First-principles data

When the Ru(dmbd)(CO)<sub>3</sub>* → Ru(CH<sub>3</sub>C(CH)C(CH<sub>2</sub>)CH<sub>3</sub>)(CO)<sub>3</sub>* + H* step on a ruthenium(10-15) surface precovered with 5.9 CO per nm² (1.69 nm² cell, dmbd: 2,3-dimethylbutadiene) is calculated with r²SCAN+rVV10//rev-vdW-DF2 (remark: the same calculation in rev-vdW-DF2 missed its lab check on clean surfaces' barriers; the clean surface was searched harder than the layer), the TS energy shift, covered minus clean surface, gas-referenced is 0.57 eV.

We ran optB88-vdW//rev-vdW-DF2 on the reaction SiH3N(CH3)2* → SiH2N(CH3)2* + H* on Si-terminated C54-TiSi2(111) precovered with 3.7 N(CH3)2 per nm² (1.36 nm² cell) (remark: the same calculation in rev-vdW-DF2 missed its lab check on clean surfaces' barriers; the layer rearranges into a higher form than its reference, and a lower one may exist; it binds differently on the clean surface) and found that its TS energy shift, covered minus clean surface, gas-referenced is 1.01 eV.

We ran optB88-vdW//rev-vdW-DF2 on the reaction RhCp(CO)2* → Rh(CO)2* + (Cp)* on Rh(211) precovered with 7.9 NH per nm² (1.78 nm² cell) (remark: the same calculation in rev-vdW-DF2 missed its lab check on clean surfaces' barriers; the clean surface's value is doubtful) and found that its TS energy shift, covered minus clean surface, gas-referenced is 2.47 eV.

When CH<sub>3</sub>CH(CH<sub>3</sub>)OH* dissociation into CH<sub>3</sub>CH(CH<sub>3</sub>)O* + H* on the Ir(111) surface at an acac coverage of 3.1 nm⁻² (1.61 nm² cell, acac: acetylacetonate) is calculated with RPBE//rev-vdW-DF2 (remark: the layer has a lower arrangement that the search missed; the search may have missed a lower arrangement of the layer; it binds differently on the clean surface; the clean surface's cell may differ in width), the TS energy shift, covered minus clean surface, gas-referenced is 1.61 eV.